Simulation summary

r2SCAN meta-GGA run on NaSbF4 [Cmm2] finished: ρ_calc = 3.60 g/cm^3 [lab value: NaSbF4 (P21/c): density 3.85 g/cm³ (calculated from measured unit cell, X-ray cell)]
r2SCAN meta-GGA run on Sr2IrB [P-3m1] finished: ρ_calc = 6.71 g/cm^3, energy above the convex hull of competing phases = 104 meV/atom, cohesive energy = 4.58 eV/atom, electronic density of states at the Fermi level N(E_F) = 0.45 per eV per atom
r2SCAN meta-GGA run on Ni6InSb [P-6m2] finished: ρ_calc = 9.75 g/cm^3, energy above the convex hull of competing phases = 31 meV/atom, cohesive energy = 4.20 eV/atom, electronic density of states at the Fermi level N(E_F) = 0.56 per eV per atom
r2SCAN+rVV10 run on Hf2Bi [C2/m] finished: ρ_calc = 13.37 g/cm^3, energy above the convex hull of competing phases = 41 meV/atom, cohesive energy = 5.51 eV/atom, electronic density of states at the Fermi level N(E_F) = 0.38 per eV per atom
r2SCAN meta-GGA run on wolframite-type ScNbO4 [P2/c] finished: ρ_calc = 4.80 g/cm^3, energy above the convex hull of competing phases = -54 meV/atom, cohesive energy = 7.00 eV/atom
r2SCAN meta-GGA run on CaPd5 [P4/mmm] finished: ρ_calc = 9.71 g/cm^3, energy above the convex hull of competing phases = 45 meV/atom, cohesive energy = 4.10 eV/atom, electronic density of states at the Fermi level N(E_F) = 1.00 per eV per atom
GGA-PBE run on CuZnAs [F-43m] finished: ρ_calc = 6.55 g/cm^3, energy above the convex hull of competing phases = 124 meV/atom, cohesive energy = 2.53 eV/atom, electronic density of states at the Fermi level N(E_F) = 0.13 per eV per atom
r2SCAN+rVV10 run on Cs2Cu(SH)S [P21/m] finished: ρ_calc = 3.73 g/cm^3, energy above the convex hull of competing phases = 24 meV/atom, cohesive energy = 3.27 eV/atom
GGA-PBE run on YGa2 [P6/mmm] finished: ρ_calc = 5.99 g/cm^3, cohesive energy = 3.81 eV/atom, electronic density of states at the Fermi level N(E_F) = 0.41 per eV per atom
r2SCAN+rVV10 run on ThSbTe [P4/nmm] finished: ρ_calc = 8.94 g/cm^3, energy above the convex hull of competing phases = -50 meV/atom, cohesive energy = 5.11 eV/atom, electronic density of states at the Fermi level N(E_F) = 0.41 per eV per atom
r2SCAN meta-GGA run on AcRhN [P4/mmm] finished: ρ_calc = 9.74 g/cm^3, energy above the convex hull of competing phases = 14 meV/atom, cohesive energy = 5.49 eV/atom, electronic density of states at the Fermi level N(E_F) = 0.41 per eV per atom
r2SCAN meta-GGA run on NaGdCu2P2 [P-3m1] finished: ρ_calc = 5.64 g/cm^3, energy above the convex hull of competing phases = -22 meV/atom, cohesive energy = 4.11 eV/atom, electronic density of states at the Fermi level N(E_F) = 0.11 per eV per atom
r2SCAN meta-GGA run on MgAs2O6 [C2/c] finished: ρ_calc = 3.90 g/cm^3, energy above the convex hull of competing phases = 28 meV/atom, cohesive energy = 4.46 eV/atom
r2SCAN meta-GGA run on LuRu4B4 [I41/acd] finished: ρ_calc = 10.08 g/cm^3, energy above the convex hull of competing phases = -4 meV/atom, cohesive energy = 6.55 eV/atom, electronic density of states at the Fermi level N(E_F) = 0.78 per eV per atom [lab value: density 10.03 g/cm³ (measured density)]
vdW-DF-cx run on IF5 [I4] finished: ρ_calc = 3.60 g/cm^3, energy above the convex hull of competing phases = 6 meV/atom [lab value: IF5 (C2/c): density 3.75 g/cm³ (273 K)]
r2SCAN+rVV10 run on LuCuOSe [P4/nmm] finished: ρ_calc = 8.87 g/cm^3, energy above the convex hull of competing phases = 33 meV/atom, cohesive energy = 5.69 eV/atom
r2SCAN meta-GGA run on TlGaSiTe4 [I-4] finished: ρ_calc = 5.39 g/cm^3, energy above the convex hull of competing phases = 36 meV/atom, cohesive energy = 2.94 eV/atom
r2SCAN meta-GGA run on Ag3Bi5I12 [R3], non-spin-polarized finished: ρ_calc = 5.71 g/cm^3, cohesive energy = 2.12 eV/atom
r2SCAN meta-GGA run on L12 Zr3Al finished: ρ_calc = 5.95 g/cm^3, energy above the convex hull of competing phases = -11 meV/atom, cohesive energy = 5.47 eV/atom, electronic density of states at the Fermi level N(E_F) = 0.68 per eV per atom [lab value: density 5.971 g/cm³ (X-ray density)]
r2SCAN meta-GGA run on PdAsSe [P213] finished: ρ_calc = 7.46 g/cm^3, energy above the convex hull of competing phases = -48 meV/atom, cohesive energy = 3.55 eV/atom, electronic density of states at the Fermi level N(E_F) = 0.52 per eV per atom [lab value: PdAsSe (kalungaite, Pa-3): density 7.59 g/cm³ (calculated from X-ray cell, natural mineral)]
r2SCAN+D4 run on BiBr3 [C2/m] finished: ρ_calc = 5.14 g/cm^3, energy above the convex hull of competing phases = -320 meV/atom [lab value: BiBr3 (P21/c): density 5720 kg/m³ (298 K)]
r2SCAN meta-GGA run on fcc RhH finished: ρ_calc = 10.63 g/cm^3, energy above the convex hull of competing phases = 68 meV/atom, cohesive energy = 3.84 eV/atom, electronic density of states at the Fermi level N(E_F) = 0.50 per eV per atom
r2SCAN meta-GGA run on Cs2SbF5 [Cmcm] finished: ρ_calc = 4.70 g/cm^3, energy above the convex hull of competing phases = -63 meV/atom, cohesive energy = 3.88 eV/atom
r2SCAN+rVV10 run on Cs [Fm-3m], no spin finished: ρ_calc = 1.86 g/cm^3, cohesive energy = 0.78 eV/atom, electronic density of states at the Fermi level N(E_F) = 1.191 per eV per atom [lab value: Cs (Im-3m): density 1.87 g/cm³ (given as relative density); Cs (bcc, Im-3m): cohesive energy 79 kJ/mol (sublimation enthalpy)]
r2SCAN meta-GGA run on MoGaAl4 [C2221] finished: ρ_calc = 5.00 g/cm^3, energy above the convex hull of competing phases = 20 meV/atom, cohesive energy = 4.04 eV/atom, electronic density of states at the Fermi level N(E_F) = 0.17 per eV per atom
GGA-PBE run on CsBaAu2 [Pmmn] finished: ρ_calc = 7.17 g/cm^3, energy above the convex hull of competing phases = 31 meV/atom, cohesive energy = 2.71 eV/atom, electronic density of states at the Fermi level N(E_F) = 0.46 per eV per atom
r2SCAN meta-GGA run on ZnBe2O3 [Cmc21] finished: ρ_calc = 4.40 g/cm^3, energy above the convex hull of competing phases = 61 meV/atom, cohesive energy = 5.40 eV/atom
r2SCAN meta-GGA run on Er2NiTe2 [P-4m2] finished: ρ_calc = 9.21 g/cm^3, energy above the convex hull of competing phases = 212 meV/atom, electronic density of states at the Fermi level N(E_F) = 0.43 per eV per atom
r2SCAN meta-GGA run on TlZrF5 [P21/c] finished: ρ_calc = 6.18 g/cm^3, energy above the convex hull of competing phases = -18 meV/atom, cohesive energy = 5.23 eV/atom [lab value: density 6.12 g/cm³ (single crystal)]
rev-vdW-DF2 run on tetragonal PbTiO3 [P4mm] finished: ρ_calc = 7.75 g/cm^3, energy above the convex hull of competing phases = -42 meV/atom [lab value: density 7.999 g/cm³ (tetragonal, single crystal)]
r2SCAN meta-GGA run on Ti2W2C3 [C2/m] finished: ρ_calc = 10.54 g/cm^3, cohesive energy = 7.46 eV/atom, electronic density of states at the Fermi level N(E_F) = 0.32 per eV per atom
r2SCAN meta-GGA run on Sr4PtAl6O12 [I-43m] finished: ρ_calc = 3.72 g/cm^3, energy above the convex hull of competing phases = 55 meV/atom, cohesive energy = 6.05 eV/atom